Simulation summary

Zr6CoRh (space group I4/mmm)
functional: r2SCAN
real part of the dielectric constant at a wavelength of 633 nm: -6.0
ε$_{2}$ at 633 nm: 25

GdInO3 (space group P63cm)
functional: r2SCAN
bulk modulus B$_{0}$: 154 GPa